amorphous InGaZnO4, H atom (of a hydroxyl; nearest O at 0.992 and 1.69 Å; its O has Ga at 1.93 Å (which has 3 O), In at 2.62 Å (6 O)) at interstitial H (charge -1; as a hydroxyl; nearest metals Ga at 2.2 Å, Zn at 2.3 Å, Ga at 2.7 Å, Ga at 2.7 Å and In at 3.0 Å) / LAK on r2SCAN geometries (remark: such values missed their lab check, which had only other elements; a learned potential made the glass; metals trap two of the electrons, and in HSE06 such forms are almost never as stable as charge +1) / ²H quadrupole coupling constant C_Q 0.214 MHz / electric-field-gradient (EFG) asymmetry η 0.07